First-principles data

1. amorphous indium-zinc oxide (2:1 In:Zn), Zn atom (bonded to 4 O; 3.39 Å from the defect) at an O vacancy holding two H (charge +2; as one H on metal and a hydroxyl; the missing O was bonded to 4 In; nearest metals In at 1.9 Å, In at 2.0 Å, In at 2.4 Å, In at 2.6 Å and In at 3.3 Å): r2SCAN (remark: not checked against measurements; a learned potential made the glass; includes a lasting rearrangement of the glass; without the cell's charged background, about 0.2 eV higher per unit of positive charge; with the core hole its sign may differ) Zn 1s binding energy shift in the initial-state approximation, relative to the Zn mean in the pristine film 0.02 eV, change in the atom's initial-state Zn 1s binding energy on introducing the defect 0.06 eV
2. amorphous In-Zn oxide (In:Zn = 1:3), Zn atom (bonded to 4 O; 3.74 Å from the defect) at interstitial H (charge +1; as a hydroxyl; nearest metals Zn at 2.3 Å, Zn at 2.5 Å, Zn at 2.5 Å, Zn at 2.5 Å and In at 2.6 Å): r2SCAN (remark: not checked against measurements; a learned potential made the glass; without the cell's charged background, about 0.2 eV higher per unit of positive charge; with the core hole its sign may differ) Zn 1s binding energy shift in the initial-state approximation, relative to the Zn mean in the pristine film -0.13 eV, change in the atom's initial-state Zn 1s binding energy on introducing the defect 0.07 eV
3. amorphous indium-zinc oxide (1:2 In:Zn), Zn atom (bonded to 3 O and 1 H; to 4 O without the defect; 1.85 Å from the defect) at an O vacancy holding one H (charge -1; as H on metal; the missing O was bonded to 4 Zn; nearest metals Zn at 1.8 Å, Zn at 1.8 Å, Zn at 2.0 Å, Zn at 2.1 Å and Zn at 2.9 Å): r2SCAN (remark: not checked against measurements; a learned potential made the glass; it may ionize in a larger cell; metals trap two of the electrons, and in HSE06 such forms are almost never as stable as charge +1; without the cell's charged background, about 0.2 eV higher per unit of positive charge; with the core hole its sign may differ) Zn 1s binding energy shift in the initial-state approximation, relative to the Zn mean in the pristine film 0.72 eV, change in the atom's initial-state Zn 1s binding energy on introducing the defect 0.84 eV
4. amorphous gallium-zinc oxide (1:5 Ga:Zn), Zn atom (bonded to 4 O; 3.67 Å from the defect) at an O vacancy holding two H (charge 0; as two H on metals; the missing O was bonded to 4 Zn; nearest metals Zn at 2.0 Å, Zn at 2.1 Å, Zn at 2.4 Å, Zn at 2.8 Å and Zn at 2.9 Å): r2SCAN (remark: not checked against measurements; a learned potential made the glass; includes a lasting rearrangement of the glass; with the core hole its sign may differ) Zn 1s binding energy shift in the initial-state approximation, relative to the Zn mean in the pristine film -0.10 eV, change in the atom's initial-state Zn 1s binding energy on introducing the defect -0.27 eV
5. amorphous indium gallium zinc oxide with an atomic ratio of In:Ga:Zn = 5:1:6, Zn atom (bonded to 3 O and 1 H; to 4 O without the defect; 1.73 Å from the defect) at an O vacancy holding one H (charge -1; as H on metal; the missing O was bonded to 4 Zn; nearest metals Zn at 1.8 Å, Zn at 1.9 Å, Zn at 2.1 Å, Zn at 2.1 Å and Ga at 3.5 Å): r2SCAN (remark: not checked against measurements; a learned potential made the glass; it may ionize in a larger cell; metals trap two of the electrons, and in HSE06 such forms are almost never as stable as charge +1; without the cell's charged background, about 0.2 eV higher per unit of positive charge; with the core hole its sign may differ) Zn 1s binding energy shift in the initial-state approximation, relative to the Zn mean in the pristine film 0.86 eV, change in the atom's initial-state Zn 1s binding energy on introducing the defect 0.81 eV
6. a-InGaZnO4 at a low density of 5.53 g/cm³, Zn atom (bonded to 4 O; 3.72 Å from the defect) at an O vacancy holding one H (charge -1; as H on metal; the missing O was bonded to 3 In and 1 Zn; nearest metals Zn at 2.1 Å, In at 2.3 Å, In at 2.5 Å, In at 2.5 Å and In at 2.8 Å): r2SCAN (remark: not checked against measurements; a learned potential made the glass; it may ionize in a larger cell; metals trap two of the electrons, and in HSE06 such forms are almost never as stable as charge +1; without the cell's charged background, about 0.2 eV higher per unit of positive charge; with the core hole its sign may differ) Zn 1s binding energy shift in the initial-state approximation, relative to the Zn mean in the pristine film 0.12 eV, change in the atom's initial-state Zn 1s binding energy on introducing the defect -0.10 eV
7. amorphous indium gallium zinc oxide with an atomic ratio of In:Ga:Zn = 2:1:3, Zn atom (bonded to 4 O; 2.45 Å from the defect) at interstitial H (charge +1; as a hydroxyl; nearest metals In at 2.4 Å, Zn at 2.4 Å, Zn at 2.5 Å, Zn at 2.6 Å and Zn at 2.7 Å): r2SCAN (remark: not checked against measurements; a learned potential made the glass; without the cell's charged background, about 0.2 eV higher per unit of positive charge; with the core hole its sign may differ) Zn 1s binding energy shift in the initial-state approximation, relative to the Zn mean in the pristine film 0.00 eV, change in the atom's initial-state Zn 1s binding energy on introducing the defect 0.18 eV
8. amorphous In-Ga-Zn oxide (In:Ga:Zn = 1:4:1), Zn atom (neighbours O at 1.90, 1.96, 1.98 and 2.10 Å; nearest metal Ga at 2.89 Å; 2.66 Å from the defect) at an O vacancy (charge +2; the missing O was bonded to 2 Ga and 1 Zn; nearest metals Ga at 1.6 Å, Ga at 2.4 Å, Zn at 2.7 Å, Ga at 3.0 Å and Ga at 3.5 Å): r2SCAN (remark: not checked against measurements; a learned potential made the glass; includes a lasting rearrangement of the glass; without the cell's charged background, about 0.2 eV higher per unit of positive charge; with the core hole its sign may differ) Zn 1s binding energy shift in the initial-state approximation, relative to the Zn mean in the pristine film 0.69 eV, change in the atom's initial-state Zn 1s binding energy on introducing the defect 1.01 eV
9. amorphous In-Ga-Zn oxide (In:Ga:Zn = 3:1:1), Zn atom (bonded to 5 O; 3.99 Å from the defect) at an O vacancy holding two H (charge +2; as one H on metal and a hydroxyl; the missing O was bonded to 1 In and 2 Ga; nearest metals Ga at 1.9 Å, Ga at 2.2 Å, In at 2.8 Å, In at 3.4 Å and In at 3.5 Å): r2SCAN (remark: not checked against measurements; a learned potential made the glass; without the cell's charged background, about 0.2 eV higher per unit of positive charge; with the core hole its sign may differ) Zn 1s binding energy shift in the initial-state approximation, relative to the Zn mean in the pristine film -0.39 eV, change in the atom's initial-state Zn 1s binding energy on introducing the defect -0.14 eV
10. amorphous gallium-zinc oxide (1:1 Ga:Zn), Zn atom (bonded to 4 O; 3.83 Å from the defect) at interstitial H (charge -1; as a hydroxyl; nearest metals Ga at 2.4 Å, Ga at 2.6 Å, Zn at 2.7 Å, Ga at 2.8 Å and Ga at 2.8 Å): r2SCAN (remark: not checked against measurements; a learned potential made the glass; metals trap two of the electrons; without the cell's charged background, about 0.2 eV higher per unit of positive charge; with the core hole its sign may differ) Zn 1s binding energy shift in the initial-state approximation, relative to the Zn mean in the pristine film 0.02 eV, change in the atom's initial-state Zn 1s binding energy on introducing the defect -0.02 eV
11. amorphous gallium-zinc oxide (1:2 Ga:Zn), Zn atom (bonded to 4 O; to 5 O without the defect; 2.70 Å from the defect) at interstitial H (charge -1; as a hydroxyl; nearest metals Zn at 2.2 Å, Zn at 2.4 Å, Zn at 2.4 Å, Zn at 2.4 Å and Zn at 2.7 Å): r2SCAN (remark: not checked against measurements; a learned potential made the glass; metals trap two of the electrons, and in HSE06 such forms are almost never as stable as charge +1; includes a lasting rearrangement of the glass; without the cell's charged background, about 0.2 eV higher per unit of positive charge; with the core hole its sign may differ) Zn 1s binding energy shift in the initial-state approximation, relative to the Zn mean in the pristine film 0.29 eV, change in the atom's initial-state Zn 1s binding energy on introducing the defect 0.28 eV
12. amorphous indium gallium zinc oxide with an atomic ratio of In:Ga:Zn = 1:1:2, Zn atom (bonded to 4 O; 3.06 Å from the defect) at interstitial H (charge -1; as H on metal; nearest metals Zn at 1.7 Å, In at 2.0 Å, In at 2.8 Å, Zn at 3.1 Å and Ga at 3.4 Å): r2SCAN (remark: not checked against measurements; a learned potential made the glass; usually not the lowest form at this charge; without the cell's charged background, about 0.2 eV higher per unit of positive charge; with the core hole its sign may differ) Zn 1s binding energy shift in the initial-state approximation, relative to the Zn mean in the pristine film -0.02 eV, change in the atom's initial-state Zn 1s binding energy on introducing the defect 0.02 eV
13. amorphous In-Ga-Zn oxide (In:Ga:Zn = 1:3:2), Zn atom (bonded to 4 O and 1 H; to 5 O without the defect; 1.93 Å from the defect) at an O vacancy holding two H (charge 0; as two H on metals; the missing O was bonded to 2 Ga and 2 Zn; nearest metals Zn at 1.9 Å, Ga at 2.0 Å, Ga at 2.1 Å, Zn at 2.4 Å and Zn at 3.4 Å): r2SCAN (remark: not checked against measurements; a learned potential made the glass; with the core hole its sign may differ) Zn 1s binding energy shift in the initial-state approximation, relative to the Zn mean in the pristine film 0.44 eV, change in the atom's initial-state Zn 1s binding energy on introducing the defect 0.14 eV